DFT results

N3 Ru4 (I4/mmm), lattice parameters set to Nb4N3 values by DFT-LDA => D(E) averaged from about 0.2 eV below to about 0.2 eV above EF 1.417 states/eV per atom, maximum local spin moment 0.000 Bohr magnetons
Heusler TiNi2Ga, lattice parameters set to TiNi2Al values by rev-vdW-DF2 => D(E) averaged from about 0.2 eV below to about 0.2 eV above EF 0.855 states/eV per atom, avg. Fermi velocity vF 2.843 10⁵ m/s, maximum local spin moment 0.000 Bohr magnetons
Au3 Sn1 (P-6m2) by GGA-PBEsol => D(E) averaged from about 0.2 eV below to about 0.2 eV above EF 0.314 states/eV per atom, avg. Fermi velocity vF 11.36 10⁵ m/s
C1 Nb2 O1 (R-3m), +2% uniaxial strain parallel to [1-100] by GGA-PBE => D(E) averaged from about 0.2 eV below to about 0.2 eV above EF 0.302 states/eV per atom, avg. Fermi velocity vF 7.123 10⁵ m/s
α-Ga, -1.5% (001) biaxial strain by BLYP => D(E) averaged from about 0.2 eV below to about 0.2 eV above EF 0.257 states/eV per atom, strain energy Es 2.337 meV atom⁻¹, mean biaxial stress (tension positive) -1.048 GPa
Si1 Zr1 (Cmmm), lattice parameters set to TiSi values by GGA-PBE => D(E) averaged from about 0.2 eV below to about 0.2 eV above EF 0.343 states/eV per atom
Au1 Ni1 (P-6m2) by LAK => D(E) averaged from about 0.2 eV below to about 0.2 eV above EF 1.515 states/eV per atom, avg. Fermi velocity vF 2.356 10⁵ m/s, spin polarization near the Fermi level -81.40 %, maximum local spin moment 0.773 Bohr magnetons
Al3 Ru3 Ti2 (P-4m2), +0.8% (100) biaxial strain by r2SCAN meta-GGA => D(E) averaged from about 0.2 eV below to about 0.2 eV above EF 0.456 states/eV per atom